Formula & Symmetry & Case & Functional & Result & experimental value \\
\hline
Ga$_{4}$SSe$_{3}$ & Cm, No. 8 & - & HSE06@PBE & theoretical E$_{g}$ (direct) 1.894 eV & - \\
CsF$_{6}$LiTi & P312, No. 149 & - & MS-B86bl & theoretical E$_{g}$ (direct) 5.445 eV & - \\
CaHfO$_{3}$ (calcium hafnate) & R$\bar{3}$, No. 148 & (0001) surface, 10.1 Å film & GGA-PBEsol & theoretical E$_{g}$ (direct) 3.645 eV & - \\
CdMg$_{2}$S$_{4}$Zn (010) surface & Cm, No. 8 & 9.9 Å film & r²SCAN & theoretical E$_{g}$ (direct) 3.130 eV & - \\
SrTa2O6 & C2/m & - & HSEsol & theoretical E$_{g}$ (direct) 5.694 eV & SrTa2O6 (orthorhombic, Pnma): band gap 4.4 eV \\
Cl$_{6}$Fr$_{2}$Ni (110) surface & Fm$\bar{3}$m, No. 225 & 7.3 Å film & HSE & theoretical E$_{g}$ (direct) 2.239 eV & - \\
SbAt3 & R-3 & sheet, 1 layer & HSE06+D3(BJ) & theoretical E$_{g}$ (direct) 2.516 eV; directionally averaged hole effective mass (harmonic mean) 1.042 mₑ & - \\
CdFHO & - & slab cut parallel to the (010) plane, about 11 Å thick (on the ordered crystal's own axes), with Cl for the outermost F & PBEsol+D3(BJ) & theoretical E$_{g}$ (direct) 1.977 eV & - \\
pyrite-type magnesium ditelluride & - & - & GLLB-SC & theoretical E$_{g}$ (direct) 1.998 eV & - \\
SnS2 & R-3m & - & HSE12s & theoretical E$_{g}$ (direct) 2.621 eV & SnS2 (CdI2 type (C6), P-3m1): smallest direct gap 2.88 eV (direct transition, optical absorption) \\
AlP (aluminum phosphide) & P4$_{2}$/mnm, No. 136 & (001) surface, 7.8 Å film & rSCAN & theoretical E$_{g}$ (direct) 2.573 eV & bulk AlP (cubic, F-43m): smallest direct gap 3.6 eV (4.2 K, at Γ point) \\
S$_{4}$SnTe & P2/m, No. 10 & 2D form, 1 layer & HSE12s & theoretical E$_{g}$ (direct) 1.608 eV & - \\
HfS$_{3}$TeZr & Pm, No. 6 & 2D form, 1 layer & r2SCAN+D3(BJ) & theoretical E$_{g}$ (direct) 0.304 eV & - \\
AgAl$_{2}$CuTe$_{4}$ (100) surface & I$\bar{4}$2m, No. 121 & 12.1 Å film & N12 & theoretical E$_{g}$ (direct) 0.721 eV & - \\
F$_{6}$NaRb$_{2}$Rh & Fm$\bar{3}$m, No. 225 & - & HISS & theoretical E$_{g}$ (direct) 5.862 eV & - \\
ClCsF$_{6}$ (11$\bar{2}$0) surface & R$\bar{3}$m, No. 166 & 14.3 Å film & GGA-PBEsol & theoretical E$_{g}$ (direct) 2.971 eV & - \\
Ag3BrI2 & Imm2 & - & MVS & theoretical E$_{g}$ (direct) 2.358 eV & - \\
Ag2TlAsS4 & I222 & (010) surface, 10.2 Å film & HISS & theoretical E$_{g}$ (direct) 2.615 eV & - \\
Br$_{5}$K$_{2}$Sb & C2, No. 5 & - & HISS & theoretical E$_{g}$ (direct) 2.444 eV; directionally averaged hole effective mass (harmonic mean) 0.866 mₑ & - \\
As$_{3}$B$_{2}$In$_{2}$P (010) surface & Cm, No. 8 & 7.5 Å film & HSE & theoretical E$_{g}$ (direct) 0.989 eV & - \\
CsF$_{3}$Na$_{2}$ (010) surface & Immm, No. 71 & 6.9 Å film & WC & theoretical E$_{g}$ (direct) 4.805 eV & - \\
LiORb (110) surface & Pnma, No. 62 & 9.2 Å film & N12-SX & theoretical E$_{g}$ (direct) 1.719 eV & - \\
Ag$_{2}$S$_{2}$SeTe (010) surface & Cmc2$_{1}$, No. 36 & 4.2 Å film & GGA-PBEsol & theoretical E$_{g}$ (direct) 1.259 eV & - \\
Al$_{2}$GaSb$_{3}$ & Cc, No. 9 & - & HSE & theoretical E$_{g}$ (direct) 1.560 eV & - \\